First-principles data

| compound | space group | case | functional | remark | base-10 logarithm of the solid solubility of phosphorus at 100 °C in atoms per matrix atom | base-10 logarithm of the solid solubility of phosphorus at 400 °C in atoms per matrix atom | base-10 logarithm of the solid solubility of phosphorus at 800 °C in atoms per matrix atom |
|---|---|---|---|---|---|---|---|
| Ir | No. 225 | P interstitial (P_{i}), in equilibrium with PH3 and H2 at 1 bar each, compound phases excluded | r²SCAN | not checked against measurements; the small cell strains the interstitial, raising its energy | -43.5 | -24.0 | -14.9 |
| ScAl3 | No. 221 | P interstitial (P_{i}), at 1 bar P2, assuming no compound formation | PBEsol on rescaled r2SCAN geometries | not checked against measurements | -15.3 | -10.4 | -8.1 |